Calculated properties

We ran r²SCAN on an In atom (bonded to 6 O; 2.89 Å from the defect) at interstitial H (charge -1; as a hydroxyl; nearest metals In at 2.5 Å, Zn at 2.6 Å, In at 2.6 Å, Ga at 2.8 Å and Zn at 2.8 Å) in amorphous InGaZnO₄ quenched at 3 K/ps (remark: such values missed their lab check, which had only other elements; a learned potential made the glass; it may ionize in a larger cell; metals trap two of the electrons, and in HSE06 such forms are almost never as stable as charge +1) and found that its quadrupole coupling C_Q of ¹¹⁵In is -157 MHz and its field-gradient asymmetry η is 0.85.